Computed values

r2SCAN+rVV10 predicts that the reaction OH* + imidazole → N2C3H3* + H2O on SiOCH model surface of methylated a-SiO₂ (2.8 Si-CH₃/nm², 1.4 OH/nm²) (lateral cell area: 1.45 nm²) (remark: one patch of a glass that a learned potential made; the slab may have a lower form) has a Bader charge of the reacting Si atom at the transition state of 3.34 e, a Bader charge of the reacting O atom at the transition state of -1.35 e, a Bader charge of the reacting N atom at the transition state of -1.45 e and a Bader charge of the reacting H atom at the transition state of 0.61 e.

r2SCAN+rVV10 predicts that the reaction [C2H3O2]* + Hf(MeCp)2Me(OMe) → Me* + [C2H3O2]Hf(MeCp)2(OMe) (Hf(MeCp)2Me(OMe) = methoxo(methyl)bis(methylcyclopentadienyl)hafnium) at a full inhibitor layer of acetic acid (bound by AcOH + NH2* → C2H3O2* + NH3; 4.3 per nm²), less one molecule per cell, on amorphous Si3N4 with 4.3 NH2 and 4.3 NH per nm² (1.16 nm² cell) (remark: an unconfirmed saddle; one patch of a glass that a learned potential made; the slab has a lower form) has a Bader charge of the reacting Si atom at the transition state of 3.07 e, a Bader charge of the reacting O atom at the transition state of -1.41 e, a Bader charge of the reacting Hf atom at the transition state of 2.35 e and a Bader charge of the reacting C atom at the transition state of -0.59 e.